Calculated properties

Calculations on LaYO<sub>2</sub> (space group No. 166) with MACE-MPA-0 (machine-learned potential) yield an elastic stiffness c44 of 40.02 GPa, a ν (Hill average) of 0.307, a polycrystalline longitudinal sound velocity of 5.647 km/s, an isotropic aggregate V<sub>S</sub> of 2.980 km/s and a θ<sub>D</sub> from elastic constants of 358.3 K.
Calculations on HgGa<sub>4</sub>Sb<sub>4</sub>S (space group No. 160) with r2SCAN yield an elastic stiffness c44 of 26.97 GPa, a ν (Hill average) of 0.257, a polycrystalline longitudinal sound velocity of 4.012 km/s, an isotropic aggregate V<sub>S</sub> of 2.293 km/s and a θ<sub>D</sub> from elastic constants of 248.9 K.
With PET-OMat-S (machine-learned potential), we obtain for CoNi<sub>5</sub> (space group No. 187) an elastic stiffness c44 of 61.64 GPa, a ν (Hill average) of 0.316, a polycrystalline longitudinal sound velocity of 5.842 km/s, an isotropic aggregate V<sub>S</sub> of 3.028 km/s and a θ<sub>D</sub> from elastic constants of 456.4 K.
Calculations on ordered Cd<sub>0.8</sub>Zn<sub>0.2</sub>S<sub>0.4</sub>Te<sub>0.6</sub> (space group No. 160) with PET-MAD-S 1.6 (machine-learned potential) yield an elastic stiffness c44 of 14.61 GPa, a ν (Hill average) of 0.339, a polycrystalline longitudinal sound velocity of 3.562 km/s, an isotropic aggregate V<sub>S</sub> of 1.757 km/s and a θ<sub>D</sub> from elastic constants of 189.7 K.
With PET-OMat-S (machine-learned potential), we obtain for CsCo<sub>2</sub>P<sub>2</sub> (space group No. 139) an elastic stiffness c44 of 26.45 GPa, a ν (Hill average) of 0.240, a polycrystalline longitudinal sound velocity of 4.268 km/s, an isotropic aggregate V<sub>S</sub> of 2.495 km/s and a θ<sub>D</sub> from elastic constants of 302.6 K.
Calculations on CuGeAsS (space group No. 160) with PET-MAD-S 1.6 (machine-learned potential) yield an elastic stiffness c44 of 29.03 GPa, a ν (Hill average) of 0.286, a polycrystalline longitudinal sound velocity of 4.799 km/s, an isotropic aggregate V<sub>S</sub> of 2.629 km/s and a θ<sub>D</sub> from elastic constants of 320.3 K.
Calculations on FrKBr<sub>2</sub> (space group No. 166) with PET-MAD-S 1.6 (machine-learned potential) yield an elastic stiffness c44 of 9.32 GPa, a ν (Hill average) of 0.234, a polycrystalline longitudinal sound velocity of 2.360 km/s, an isotropic aggregate V<sub>S</sub> of 1.391 km/s and a θ<sub>D</sub> from elastic constants of 130.2 K.
With PET-MAD-S 1.6 (machine-learned potential), we obtain for LaTiPt<sub>2</sub>Ga (space group No. 119) an elastic stiffness c44 of 30.51 GPa, a ν (Hill average) of 0.402, a polycrystalline longitudinal sound velocity of 3.777 km/s, an isotropic aggregate V<sub>S</sub> of 1.528 km/s and a θ<sub>D</sub> from elastic constants of 190.0 K.